First-principles data

Ba2Sr2Ca3 (R-3m)
functional: r2SCAN+SOC
density of states within about 0.4 eV of the Fermi level: 1.392 states/eV per atom

cubic CaSiO3 perovskite (Pm-3m, cubic), Sr_Ca center, 12.5% Sr substitution
functional: GGA-PBEsol
theoretical widest gap near the Fermi level: 3.806 eV
theoretical gap between filled and empty levels: 3.806 eV

LaYZn2In2 (P-3m1, trigonal), (11-20) surface, 9.3 Å slab
functional: HSE
remark: doubtful: it includes the strain energy of another functional's geometry
surface energy: 1.1 J/m2

LuScNiGa (I4/mmm)
functional: GGA-PBEsol
density of states within about 0.4 eV of the Fermi level: 0.602 states/eV per atom
energy of mixing from Sc2NiGa and Lu2NiGa in the P4/mmm structure: 12.50 meV/atom

Cu2In2Sb (C2/m, monoclinic)
functional: GGA-PBEsol
elastic Debye temperature: 168.8 K

CoNiCuAl2 (P3m1, trigonal), (11-20) surface, 7.8 Å slab
functional: DFT-LDA
remark: doubtful: it includes the strain energy of another functional's geometry
surface energy: 1.9 J/m2

Co3Ni (Pmmn), (100) surface, 7.9 Å film
functional: mBEEF
magnetic moment: 1.5 μB/atom

Mn8Si (I4/mmm)
functional: MS0
density of states within about 0.4 eV of the Fermi level: 0.944 states/eV per atom

Ca2AsH (P4/nmm), (100) surface, 8.7 Å film
functional: HSE
ionization potential: 3.3 eV

Cu2HgIn2S5 (Cm, monoclinic), (010) surface, 3.9 Å slab
functional: r2SCAN+rVV10
ionization potential: 5.1 eV

Co4Pt5Zn (P4/mmm, tetragonal), Fe_Pt center (site 1 of 3), 5% Fe substitution
functional: GGA-PBEsol
remark: doubtful: differences from other cells or methods may come from unequal k-meshes, smearings or other settings
net spin moment of the cell: 38.49 μB

AlS (Pnnm, orthorhombic)
functional: PET-MAD-S 1.6 (machine-learned potential)
shear modulus (Hill average): 22.14 GPa
Young's modulus (Hill average): 55.67 GPa
Poisson's ratio (Hill average): 0.257
longitudinal speed of sound in a polycrystal: 5.623 km/s
transverse speed of sound in a polycrystal: 3.215 km/s
elastic Debye temperature: 374.6 K

CaAlB3O7 (Cmme, orthorhombic), Ge_Al center, 1/4 substitution
functional: r²SCAN
net spin moment of the cell: 1 μB
largest spin moment on one atom: 0.276 μB

Hf5NbN6 (P-6m2, hexagonal), neutral H_i center, calculated in a cell of 48 atoms
functional: HSE
density of states within about 0.4 eV of the Fermi level: 0.183 states/eV per atom

TaTi3C4 (Cmmm, orthorhombic)
functional: HSE
density of states within about 0.4 eV of the Fermi level: 0.178 states/eV per atom

Z-phase NbCrN, Al_Cr center, 1/8 substitution
functional: HSE
substitution energy: -0.6 eV